r2SCAN + T-matrix and Boltzmann transport predicts that manganese on the zinc site in ZnInGaO4 (indium gallium zinc oxide) (R3m, no. 160) (ordered model, charge +1, 4 unpaired electrons, no free-carrier scattering, averaged over directions) (remark: this method missed its lab check on dopants that give free carriers; the defect's scattering is probably a little low; leaves out scattering by the defect's spin or reorientation; the real, disordered material conducts heat much less well) has a phonon thermal conductivity at 300 K and a defect density of 1 × 10¹⁷ cm⁻³ of 24.0 W/(m K), a lattice thermal conductivity κ_L (300 K, 1e18 defects/cm³) of 24.0 W/(m K), a phonon contribution to the thermal conductivity at 300 K with 1 × 10¹⁹ defects per cm³ of 23.7 W/(m K), a lattice thermal conductivity at 300 K for a defect concentration of 1 × 10²⁰ cm⁻³ of 21.8 W/(m K) and a lattice thermal conductivity κ_L (300 K, 1e21 defects/cm³) of 15.1 W/(m K).